SevenNet-0 (machine-learned potential) predicts that TiGaBr₆ (titanium gallium bromide) (space group R-3) has a modulus of rigidity (Hill average) of 12.31 GPa, an isotropic Young's modulus in the Voigt–Reuss–Hill (VRH) scheme of 29.16 GPa, a single-crystal elastic constant C11 of 26.62 GPa, a single-crystal elastic constant C12 of 3.01 GPa, a single-crystal elastic constant C13 of 10.50 GPa and a single-crystal elastic constant C33 of 46.67 GPa.
r²SCAN+D3(BJ) gives Hf₄Se₇Te (space group P3m1) a lattice parameter a of 3.774 Å, a lattice parameter c of 25.17 Å, a density of 7.457 g/cc, an average distance from each atom to its closest neighbor of 2.684 Å, a minimum distance from Se to its nearest neighbors of 2.646 Å and a longest Se–neighbour distance in the first coordination sphere of 2.675 Å.
PBEsol gives Pt₂Pd₃Ni₃ intermetallic (space group Pmmm) a longitudinal sound speed in the polycrystalline material of 4.953 km/s, a transverse wave speed cT in a polycrystalline solid of 2.473 km/s and a ΘD (elastic) of 349.3 K.
PBEsol+DMFT predicts that TiMn₂Ga intermetallic (space group Fm-3m) has a theoretical energy band gap of 0.0 eV.